Q: What does LAK on r²SCAN geometries give for an O atom (bonded to 2 Ga and 1 Zn; 2.87 Å from the defect) at interstitial H (charge -1; as a hydroxyl; nearest metals Zn at 2.5 Å, Ga at 2.5 Å, Zn at 2.6 Å, Ga at 2.8 Å and Ga at 3.0 Å) in amorphous Ga-Zn oxide (Ga:Zn = 5:1) (remark: such values missed their lab check; a learned potential made the glass; metals trap two of the electrons)?
A: The ¹⁷O quadrupole coupling constant (C_Q) is 5.15 MHz.

Task: estimate the LAK on r²SCAN geometries result for an O atom (neighbours Ga at 1.93 Å (which has 4 O), Zn at 1.99 Å (3 O), Zn at 2.01 Å (4 O), Zn at 2.03 Å (4 O); 2.59 Å from the defect) at an O vacancy holding one H (charge -1; as H on metal; the missing O was bonded to 2 In and 2 Zn; nearest metals Zn at 1.9 Å, In at 2.1 Å, Zn at 2.7 Å, In at 3.0 Å and Ga at 3.2 Å) in amorphous indium gallium zinc oxide with an atomic ratio of In:Ga:Zn = 1:1:2 (remark: such values missed their lab check; a learned potential made the glass; metals trap two of the electrons, and in HSE06 such forms are almost never as stable as charge +1).
Answer: ¹⁷O quadrupole coupling constant (C_Q) 2.18 MHz and EFG asymmetry parameter η 0.53

Q: What does LAK on r²SCAN geometries give for an O atom (bonded to 3 In and 1 Ga; 3.98 Å from the defect) at an O vacancy (charge +2; the missing O was bonded to 3 In and 1 Ga; nearest metals In at 2.0 Å, In at 2.2 Å, Ga at 2.4 Å, In at 2.8 Å and Zn at 3.6 Å) in amorphous InGaZnO4 of low density (4.75 g/cm³) (remark: such values missed their lab check; a learned potential made the glass; includes a lasting rearrangement of the glass)?
A: The ¹⁷O quadrupole coupling constant (C_Q) is 3.57 MHz.

Q: What does LAK on r²SCAN geometries give for an O atom (bonded to 1 In and 3 Ga; to 3 Ga without the defect; 3.43 Å from the defect) at interstitial H (charge +1; as a hydroxyl; nearest metals Zn at 2.5 Å, Ga at 2.6 Å, In at 2.6 Å, Ga at 2.8 Å and Ga at 2.8 Å) in amorphous indium gallium zinc oxide with an atomic ratio of In:Ga:Zn = 1:4:1 (remark: such values missed their lab check; a learned potential made the glass; includes a lasting rearrangement of the glass)?
A: The ¹⁷O quadrupole coupling constant (C_Q) is 3.20 MHz.

Task: estimate the r2SCAN meta-GGA result for an O atom (bonded to 4 In; 2.82 Å from the defect) at an O vacancy (charge +2; the missing O was bonded to 1 In and 3 Zn; nearest metals Zn at 2.2 Å, In at 2.2 Å, Zn at 2.3 Å, Zn at 2.3 Å and In at 2.8 Å) in amorphous indium gallium zinc oxide with an atomic ratio of In:Ga:Zn = 5:1:3 (remark: such values missed their lab check; a learned potential made the glass; the sign means little, as η is near 1).
Answer: ¹⁷O quadrupole coupling constant (C_Q) -2.40 MHz and EFG asymmetry parameter η 0.94

Q: What does HSE06 on r²SCAN geometries give for an O atom (bonded to 2 In, 1 Ga and 1 Zn; 2.83 Å from the defect) at interstitial H (charge -1; as H on metal; nearest metals Ga at 1.5 Å, Ga at 2.5 Å, Ga at 2.7 Å, In at 2.9 Å and In at 3.2 Å) in amorphous indium gallium zinc oxide with an atomic ratio of In:Ga:Zn = 2:3:1 (remark: such values missed their lab check; a learned potential made the glass; usually not the lowest form at this charge)?
A: The ¹⁷O quadrupole coupling constant (C_Q) is 2.32 MHz.

Q: What does HSE06 on r²SCAN geometries give for an O atom (bonded to 3 In; 2.80 Å from the defect) at an O vacancy holding one H (charge -1; as H on metal; the missing O was bonded to 4 In; nearest metals In at 2.0 Å, In at 2.4 Å, Zn at 2.6 Å, In at 2.8 Å and In at 2.8 Å) in amorphous indium gallium zinc oxide with an atomic ratio of In:Ga:Zn = 10:1:1 (remark: such values missed their lab check; a learned potential made the glass; it may ionize in a larger cell; metals trap two of the electrons, and in HSE06 such forms are almost never as stable as charge +1; includes a lasting rearrangement of the glass)?
A: The ¹⁷O quadrupole coupling constant (C_Q) is 3.99 MHz.

Q: What does LAK on r²SCAN geometries give for an O atom (bonded to 2 In and 1 Ga; 2.56 Å from the defect) at interstitial H (charge +1; as a hydroxyl; nearest metals In at 2.5 Å, In at 2.5 Å, In at 2.7 Å, Zn at 3.0 Å and In at 3.3 Å) in amorphous In-Ga-Zn oxide (In:Ga:Zn = 2:1:2) (remark: such values missed their lab check; a learned potential made the glass)?
A: The ¹⁷O quadrupole coupling constant (C_Q) is 4.98 MHz.

Q: What does LAK on r²SCAN geometries give for an O atom (bonded to 2 In and 2 Zn; 3.36 Å from the defect) at interstitial H (charge +1; as a hydroxyl; nearest metals Zn at 2.5 Å, Zn at 2.5 Å, Zn at 2.7 Å, Zn at 2.7 Å and In at 2.8 Å) in amorphous In-Zn oxide (In:Zn = 1:2) (remark: such values missed their lab check; a learned potential made the glass)?
A: The ¹⁷O quadrupole coupling constant (C_Q) is 3.37 MHz.

Task: estimate the r2SCAN meta-GGA result for an O atom (bonded to 3 Ga; 2.60 Å from the defect) at an O vacancy (charge +2; the missing O was bonded to 2 Ga and 1 Zn; nearest metals Zn at 2.1 Å, Ga at 2.1 Å, Ga at 2.5 Å, Ga at 3.1 Å and Ga at 3.7 Å) in amorphous Ga-Zn-O with Ga:Zn = 1:1 (remark: such values missed their lab check; a learned potential made the glass; includes a lasting rearrangement of the glass).
Answer: ¹⁷O quadrupole coupling constant (C_Q) 5.51 MHz and EFG asymmetry parameter η 0.31

Q: What does HSE06 on r²SCAN geometries give for an O atom (bonded to 1 In and 3 Zn; 2.72 Å from the defect) at interstitial H (charge -1; as H on metal; nearest metals Zn at 1.5 Å, Zn at 1.8 Å, Zn at 1.9 Å, Zn at 2.9 Å and Zn at 3.4 Å) in amorphous indium gallium zinc oxide with an atomic ratio of In:Ga:Zn = 2:1:3 (remark: such values missed their lab check; a learned potential made the glass; usually not the lowest form at this charge; includes a lasting rearrangement of the glass; the sign means little, as η is near 1)?
A: The ¹⁷O quadrupole coupling constant (C_Q) is -2.11 MHz.

Task: estimate the LAK on r²SCAN geometries result for an O atom (bonded to 3 In and 1 Zn; 3.13 Å from the defect) at an O vacancy (charge 0; the missing O was bonded to 2 In and 1 Ga; nearest metals In at 1.4 Å, Ga at 1.8 Å, In at 2.9 Å, In at 3.3 Å and Zn at 3.5 Å) in amorphous In-Ga-Zn oxide (In:Ga:Zn = 3:1:1) (remark: such values missed their lab check; a learned potential made the glass; includes a lasting rearrangement of the glass).
Answer: ¹⁷O quadrupole coupling constant (C_Q) 2.23 MHz

Task: estimate the r2SCAN meta-GGA result for an O atom (bonded to 3 Ga; 2.59 Å from the defect) at interstitial H (charge -1; as a hydroxyl; nearest metals Ga at 2.4 Å, Ga at 2.5 Å, Ga at 2.6 Å, Ga at 2.6 Å and In at 2.8 Å) in amorphous In-Ga-O with In:Ga = 1:2 (remark: such values missed their lab check; a learned potential made the glass; metals trap two of the electrons, and in HSE06 such forms are almost never as stable as charge +1; includes a lasting rearrangement of the glass).
Answer: ¹⁷O quadrupole coupling constant (C_Q) 5.53 MHz and EFG asymmetry parameter η 0.67

Q: What does r2SCAN meta-GGA give for an O atom (bonded to 3 Ga; 2.43 Å from the defect) (the higher in coupling of 2 such) at an O vacancy (charge +2; the missing O was bonded to 1 In and 2 Ga; nearest metals Ga at 2.2 Å, Ga at 2.4 Å, Ga at 2.8 Å, Ga at 2.8 Å and In at 2.9 Å) in amorphous In-Ga oxide (In:Ga = 1:5) (remark: such values missed their lab check; a learned potential made the glass)?
A: The ¹⁷O quadrupole coupling constant (C_Q) is 6.01 MHz and the EFG asymmetry parameter η is 0.32.

Task: estimate the HSE06 on r²SCAN geometries result for an O atom (bonded to 1 Ga and 2 Zn; 3.20 Å from the defect) at an O vacancy with one H 2.1 Å away (charge -1; as H on metal; the missing O was bonded to 1 Ga and 2 Zn; the metals nearest to the vacant site are Ga at 1.4 Å, Zn at 1.7 Å, Zn at 1.7 Å, Zn at 2.9 Å and Ga at 3.2 Å) in amorphous Ga-Zn oxide (Ga:Zn = 1:5) (remark: such values missed their lab check; a learned potential made the glass; metals trap two of the electrons, and in HSE06 such forms are almost never as stable as charge +1).
Answer: ¹⁷O quadrupole coupling constant (C_Q) 5.35 MHz

Q: What does r2SCAN meta-GGA give for an O atom (bonded to 3 In at 2.08 to 2.13 Å) in amorphous In-Zn oxide (In:Zn = 2:1) (defect-free, quenched sample 8) (remark: such values missed their lab check; a learned potential made the glass)?
A: The ¹⁷O quadrupole coupling constant (C_Q) is 3.49 MHz and the EFG asymmetry parameter η is 0.55.

Task: estimate the LAK on r²SCAN geometries result for an O atom (bonded to 2 In and 2 Zn; to 2 In and 3 Zn without the defect; 2.78 Å from the defect) at an O vacancy (charge +2; the missing O was bonded to 1 In and 2 Zn; nearest metals In at 2.2 Å, Zn at 2.7 Å, Zn at 2.8 Å, Zn at 2.8 Å and Zn at 3.0 Å) in amorphous In-Ga-Zn oxide (In:Ga:Zn = 5:1:6) (remark: such values missed their lab check; a learned potential made the glass; includes a lasting rearrangement of the glass).
Answer: ¹⁷O quadrupole coupling constant (C_Q) 1.69 MHz

Q: What does r2SCAN meta-GGA give for an O atom (bonded to 3 In at 2.00 to 2.12 Å) in amorphous In$_2$O$_3$ (a-In$_2$O$_3$) (defect-free, quenched sample 5) (remark: such values missed their lab check; a learned potential made the glass)?
A: The ¹⁷O quadrupole coupling constant (C_Q) is 5.81 MHz and the EFG asymmetry parameter η is 0.43.

Q: What does HSE06 on r²SCAN geometries give for an O atom (bonded to 2 In, 1 Ga and 1 Zn at 1.90 to 2.23 Å) in amorphous indium gallium zinc oxide with an atomic ratio of In:Ga:Zn = 3:2:1 (defect-free, quenched sample 8) (remark: such values missed their lab check; a learned potential made the glass)?
A: The ¹⁷O quadrupole coupling constant (C_Q) is 1.80 MHz.

Q: What does r2SCAN meta-GGA give for an O atom (bonded to 1 In, 1 Ga and 1 Zn; 3.22 Å from the defect) at interstitial H (charge -1; as H on metal; nearest metals Zn at 1.6 Å, Zn at 1.7 Å, Zn at 2.9 Å, Zn at 3.1 Å and Zn at 3.2 Å) in amorphous indium gallium zinc oxide with an atomic ratio of In:Ga:Zn = 1:3:6 (remark: such values missed their lab check; a learned potential made the glass; usually not the lowest form at this charge; includes a lasting rearrangement of the glass)?
A: The ¹⁷O quadrupole coupling constant (C_Q) is 6.22 MHz and the EFG asymmetry parameter η is 0.63.

Task: estimate the LAK on r²SCAN geometries result for an O atom (bonded to 3 Ga and 1 Zn; to 2 Ga and 2 Zn without the defect; 2.42 Å from the defect) at an O vacancy holding one H (charge +1; as H on metal; the missing O was bonded to 3 Ga; nearest metals Ga at 1.8 Å, Ga at 1.9 Å, Ga at 2.8 Å, Ga at 3.5 Å and Ga at 3.7 Å) in amorphous Ga-Zn-O with Ga:Zn = 2:1 (remark: such values missed their lab check; a learned potential made the glass; includes a lasting rearrangement of the glass).
Answer: ¹⁷O quadrupole coupling constant (C_Q) -1.74 MHz

Task: estimate the HSE06 on r²SCAN geometries result for an O atom (bonded to 1 In and 2 Ga; 3.51 Å from the defect) at an O vacancy holding one H (charge +1; as H on metal; the missing O was bonded to 3 In and 1 Ga; nearest metals In at 2.5 Å, In at 2.5 Å, In at 2.7 Å, Ga at 2.7 Å and In at 3.0 Å) in amorphous In-Ga oxide (In:Ga = 1:1) (remark: such values missed their lab check; a learned potential made the glass; includes a lasting rearrangement of the glass).
Answer: ¹⁷O quadrupole coupling constant (C_Q) 5.89 MHz

Q: What does HSE06 on r²SCAN geometries give for an O atom (bonded to 1 In, 2 Ga and 1 Zn; 3.61 Å from the defect) at interstitial H (charge -1; as H on metal; nearest metals Zn at 1.7 Å, Ga at 1.9 Å, Zn at 2.4 Å, Ga at 2.5 Å and In at 3.4 Å) in amorphous In-Ga-Zn oxide (In:Ga:Zn = 1:2:1) (remark: such values missed their lab check; a learned potential made the glass; usually not the lowest form at this charge)?
A: The ¹⁷O quadrupole coupling constant (C_Q) is -2.58 MHz.

Q: What does HSE06 on r²SCAN geometries give for an O atom (bonded to 2 In and 1 Ga; 2.92 Å from the defect) at an O vacancy with one H 4.1 Å away (charge -1; as H on metal; the missing O was bonded to 3 In and 1 Ga; the metals nearest to the vacant site are In at 1.6 Å, In at 1.7 Å, In at 2.5 Å, In at 3.3 Å and In at 3.4 Å) in amorphous indium gallium zinc oxide with an atomic ratio of In:Ga:Zn = 4:1:1 (remark: such values missed their lab check; a learned potential made the glass; it may ionize in a larger cell; metals trap two of the electrons, and in HSE06 such forms are almost never as stable as charge +1)?
A: The ¹⁷O quadrupole coupling constant (C_Q) is 4.76 MHz.